First-principles data

orthorhombic TiHf2C3 (space group Cmmm, orthorhombic), (010) facet, 6.8 Å film; r2SCAN+rVV10; near-Fermi-level density of states (DOS, window half-width ≈ 0.2 eV) 0.199 states/eV per atom
cubic AlGa3N4 (space group P-43m, cubic), Ga-site Sn (Sn(Ga)), 8.33% Sn; PBE+D3 (remark: doubtful); net spin magnetization integrated over the cell 0.282 μ_B; highest spin magnetic moment among all atomic sites 0.084 μ_B